gallium antimonide (GaSb) (F-43m), under (110)[1-10] shear, all other stress components relaxed | r²SCAN | Ga-Sb bond length (most elongated bond of this type) under a shear strain of 38.5%: 2.709 Å